According to EAM (force field), a (111)-oriented Pt3Pd surface (Pm-3m) (film 9.1 angstroms in thickness) has a surface energy of 2.02 J/m².
According to DFT-PBE, L12 Cu3Pd (Pm-3m) has a density of 9.571 g/cm³, a mean distance to the nearest neighbour of 2.631 Å, a lattice constant a of 3.721 Å, a mean distance from Pd to its 12 nearest neighbours of 2.631 Å and a mean distance from Cu to its 12 nearest neighbours of 2.631 Å. As measured, Cu3Pd (Pm-3m) has a = 3.722 Å (L1_2).
At the LDA (VWN) level, an isolated sheet of ZrCl (R-3m) (1-layer) shows a computed band gap of 0.00 eV.
According to DFT-r2SCAN, a (100)-oriented GaTh2 surface (I4/mcm) (film 11.2 angstroms in thickness) has a mean distance to the nearest neighbour of 3.063 Å, a distance between the film's outermost nuclei of 9.386 Å and a shortest distance between two atoms of 2.926 Å.
According to DFT-PBEsol, a (110)-oriented B2 RhFe surface (film 10.5 angstroms in thickness) has a surface energy of 2.20 J/m².
At the DFT-PBEsol level, a (100)-oriented CuCo surface (C2/m) (film 8.1 angstroms in thickness) shows a net moment of 0.81 μB per atom.
At the DFT (LDA) level, a substitutional Pb impurity at the Zr site (PbZr) in NbZrC2 (P4/mmm) (substitution level 1/8) (remark: doubtful: it includes the strain energy of another functional's geometry) shows a substitution energy of 8.23 eV.
According to BLYP, a (001)-oriented Al3Ru2 surface (I4/mmm) (film 21.4 angstroms in thickness) (remark: doubtful) has a density of states within about 0.2 eV of the Fermi level of 0.237 states/eV per atom.
At the PBE+D3(BJ) level, B4Sb3P (P-43m) shows an energy of mixing from BP and BSb in the F-43m structure of 86.72 meV/atom.
According to DFT-HSE06, a (110)-oriented zinc-blende AlP surface (F-43m) (film 5.8 angstroms in thickness) has a computed smallest direct gap of 1.195 eV. As measured, bulk AlP (zincblende, F-43m) has a smallest direct gap of 3.63 eV (4 K, optical).
At the DFT (LDA) level, a neutral Nb vacancy defect (VNb) in WNbSe4 (Pmmn) (24-atom cell, chemical potentials of the pure elements) (remark: doubtful: it includes the strain energy of another functional's geometry) shows a defect formation energy of 5.18 eV.
According to DFT-r2SCAN, a slab cut parallel to the (100) plane of FeAs2 (thickness of about 10 Å, with substitution of the outermost As by Bi) has a net moment of 0.36 μB per atom.
According to BLYP, a (11-20)-oriented SnP surface (P-3m1) (film 4.2 angstroms in thickness) has an electron affinity of 4.06 eV.
At the PET-OMat-S (machine-learned potential) level, GaIn2Sb3 (P3m1) shows a shear modulus (Hill average) of 18.78 GPa, a Young's modulus (Hill average) of 48.29 GPa, an elastic constant C11 of 66.20 GPa, an elastic constant C12 of 25.61 GPa, an elastic constant C13 of 20.00 GPa and an elastic constant C33 of 74.39 GPa.
At the PET-MAD-S 1.6+D3(BJ) (machine-learned potential) level, a neutral Se interstitial in Zn4SSe2Te (P3m1) (32-atom cell, from the pure elements) shows a defect formation energy of 2.16 eV.
According to SCAN, a neutral Cu interstitial in PtCuAl4 (R-3m) (24-atom cell, from the pure elements) (remark: doubtful: it includes the strain energy of another functional's geometry) has a defect formation energy of -0.43 eV.
According to r²SCANh, Zn2SnGeO6 (Ima2) has a computed band gap of 3.12 eV.
According to MACE-MPA-0+D3(BJ) (machine-learned potential), a (010)-oriented ordered Mg0.5Zn0.5O surface (C2/m) (film 4.5 angstroms in thickness) has a surface energy of 2.23 J/m².
At the vdW-DF-cx level, a neutral Ge vacancy defect (VGe) in GeSe2 (I-42d) (24-atom host supercell, Se-rich regime) (remark: doubtful: it includes the strain energy of another functional's geometry) shows a defect formation energy of 2.03 eV.
According to DFT-PBEsol, the (001) surface of Ni2Si (Pnma) (14.0 Å film) has a surface energy of 2.34 J/m².
According to rigid-ion Morse (force field), a (100)-oriented ordered Ge0.5Si0.5O2 surface (Cmmm) (film 6.1 angstroms in thickness) has a surface energy of 1.80 J/m².
According to PBEsol+D3, a (010)-oriented LaAsTe surface (Pnma) (film 6.2 angstroms in thickness) has an electron affinity of 3.91 eV.
At the PW91 level, rock-salt ZrC shows a density of states within about 0.2 eV of the Fermi level of 0.152 states/eV per atom and a mean Fermi velocity of 5.632 10⁵ m/s.
At the DFT-r2SCAN level, a (001)-oriented Si2C surface (Fd-3m) (film 6.1 angstroms in thickness) shows a work function of 3.83 eV.